Computed values

AgAl2AsSe2 [I-4m2]
functional: r2SCAN+rVV10
r2SCAN-BTE κl ∥ a at 300 K: 2.61 W m⁻¹ K⁻¹
lattice thermal conductivity along the b axis at 300 K (BTE, r2SCAN): 2.61 W m⁻¹ K⁻¹
c-axis phonon thermal conductivity κph at T = 300 K (Boltzmann transport equation, r²SCAN meta-GGA): 0.76 W m⁻¹ K⁻¹
phonon MFP at 50% of cumulative κL at 300 K from the Boltzmann transport equation with r2SCAN: 11.6 nm
isotopically pure average lattice thermal conductivity at 300 K (r2SCAN, BTE): 2.01 W m⁻¹ K⁻¹
four-phonon scattering fraction for heat-carrying modes at 300 K from the Boltzmann transport equation with r2SCAN: 23.1 %

RuSbS [P21/c], (001) surface
functional: r2SCAN+rVV10
surface energy per unit area: 1.43 J/m2

Ba3(AsO4)2 [R-3m]
functional: hybrid DFT (HSE06)
maximum directional lattice thermal conductivity κ_lat at T = 300 K (BTE with HSE06 force constants): 1.16 W m⁻¹ K⁻¹

Sr3Pd2Au3 [P-62m]
functional: DFT (r2SCAN)
plasma frequency anisotropy ωp,mid/ωp,max along the principal axes: 1
solar absorptance of a flat surface: 46 %
luminous transmittance in daylight (10 nm film): 44 %
plasmonic figure of merit −ε′/ε″ at 633 nm: 0.25
R(633 nm): 47 %
polarization contrast in reflectance at 633 nm: 32 points